DFT results

1. Ba4BiBr5 (P2/m): r²SCAN+rVV10 first-step mass loss due to Br release 32.2 %
2. TaTeBr3 (P2/c): r²SCAN+D4 first-step mass loss due to Br release 7.3 %